{"compound": "monoclinic HfO₂", "system": "Au atom occupying a Hf lattice site, total magnetic moment 0 μB for q = -1 and 1 μB for q = -2", "method": "DD-r2SCAN", "remark": "the host also self-traps holes; such barriers missed their lab check, and real ones can be far lower", "classical hole capture barrier at charge -2 from the configuration coordinate diagram [eV]": 1.32, "Marcus barrier for hole capture in charge state -2 [eV]": 0.95}
{"compound": "β-Si₃N₄", "system": "Cd atom occupying a Si lattice site, total magnetic moment 1 μB for q = +1 and 2 μB for q = 0", "method": "HISS", "remark": "the spin is unsure; a lower electronic state was found; one vibration describes it poorly; the carrier changes its orbital on the way; from an extrapolated curve; such barriers missed their lab check, and real ones can be far lower", "classical hole capture barrier at charge 0 from the configuration coordinate diagram [eV]": 0.61}
{"compound": "GaN", "system": "Sb atom occupying a Ga lattice site, total magnetic moment 1 μB for q = +1 and 0 μB for q = 0", "method": "r²SCAN", "remark": "one vibration describes it poorly; from an extrapolated curve; such barriers missed their lab check, and real ones can be far lower", "classical hole capture barrier at charge 0 from the configuration coordinate diagram [eV]": 0.31}
{"compound": "4H-SiC", "space_group": "P63mc", "system": "Mo on Si's site, on the quasi-cubic site of Si, net spin 0 μB at charge +2 and 1 μB at charge +1", "method": "r²SCAN", "remark": "such barriers missed their lab check, and real ones can be far lower", "classical hole capture barrier at charge +1 from the configuration coordinate diagram [eV]": 0.00, "Marcus barrier for hole capture in charge state +1 [eV]": 0.00}